| Crystal | System | Functional | Remark | Activation energy from the local Arrhenius slope for gaseous product desorption at 250 °C [eV] | 250 °C desorption rate constant of the gaseous product, as log10(k/s⁻¹) |
|---|---|---|---|---|---|
| amorphous HfO₂ surface with 6.7 F atoms per nm² | reaction F* + Hf(MeCp)2Me(OMe) → OMe* + Hf(MeCp)2MeF (Hf(MeCp)2Me(OMe) = methoxo(methyl)bis(methylcyclopentadienyl)hafnium), 1.19 nm² cell, gas at 10 Pa | transition-state theory on rev-vdW-DF2//r2SCAN+rVV10 | not checked against measurements; one patch of a glass that a learned potential made; the slab has a lower form | 0.74 | 12.1 |
| methylated a-SiO₂ representing SiOCH, with surface densities of 2.8 nm⁻² for Si-CH₃ and 1.4 nm⁻² for OH | reaction O-H* + NiCp2 → O-Ni(C5H5)* + CpH (NiCp2 = bis(cyclopentadienyl)nickel), 1.45 nm² cell, gas at 10 Pa | transition-state theory on optB88-vdW//r2SCAN+rVV10 | not checked against measurements; its electronic state is in doubt; one patch of a glass that a learned potential made; the slab may have a lower form | 0.60 | 11.0 |